DFT results

| formula | symmetry | method | gap slope with pressure [meV/GPa] | computed gap slope with log volume [eV] | computed least direct gap slope with log volume [eV] | hydrostatic bulk modulus [GPa] |
|---|---|---|---|---|---|---|
| WO(P2O7) | C2/m | r2SCAN+rVV10 | 22.2 | -0.64 | -0.43 | 28.9 |